We ran r2SCAN meta-GGA on an O atom (neighbours Zn at 1.89 Å (which has 3 O), Ga at 1.92 Å (4 O), Ga at 2.13 Å (5 O), In at 2.22 Å (5 O); 1.81 Å from the defect) at an O vacancy (charge +2; the missing O was bonded to 1 In, 1 Ga and 2 Zn; nearest metals Zn at 2.0 Å, Ga at 2.1 Å, Zn at 2.1 Å, In at 2.9 Å and Zn at 3.1 Å) in amorphous InGaZnO4 of low density (4.75 g/cm³) (remark: not checked against measurements; a learned potential made the glass; without the cell's charged background, about 0.2 eV higher per unit of positive charge; with the core hole its sign may differ) and found that its O 1s binding energy shift without final-state effects, relative to the O average in the defect-free film is 0.80 eV and its initial-state ΔBE(O 1s) vs. the same atom without the defect is 0.94 eV.